defect complex V_O + 2 F near the heterointerface of an amorphous HfO2 film on amorphous InGaZn4O7, 0.2 Å into the a-HfO2 from interface 1 | HSE (remark: one site in one model; shallow levels aren't counted) | Fermi-level-independent charge state in the band gap of amorphous InGaZn4O7: 0.00 e